Formula; System; Theory; Remark; Ionization potential [eV]
Cu₂WS₄; 2D slab, +4% equibiaxial in-plane strain; HSE06; -; 6.49
SnS₂; 2D slab; PBEsol; -; 6.76
InSb3Te6; sheet; PBE; doubtful; 5.11
PTeAsSe2; sheet, +1.5% uniaxial strain in its plane, at right angles to a shortest lattice vector; revPBE+D3(BJ); doubtful: the k-points may have missed a band edge, or a crossing of bands; 4.56
SnGeSb4Te8; sheet, +1.6% uniaxial strain in its plane, at right angles to a shortest lattice vector; PBE; doubtful: the k-points may have missed a band edge, or a crossing of bands; 5.11
NbReS₄; 2D slab, +2.4% equibiaxial in-plane strain; r2SCAN; -; 5.78
MoSeTe; 2D slab, +0.75% equibiaxial in-plane strain; AM05; doubtful; 4.88
PbO; sheet; r2SCAN+rVV10+SOC; -; 5.09
CdPb5O6; sheet, +1% uniaxial strain in its plane, at right angles to a shortest lattice vector; PBEsol; doubtful; 4.57
PbHgSe2; sheet; LDA; doubtful; 5.71
WMoS₂Se₂; 2D slab; revPBE; -; 5.36
MoTe₂; 2D slab; LAK; -; 4.92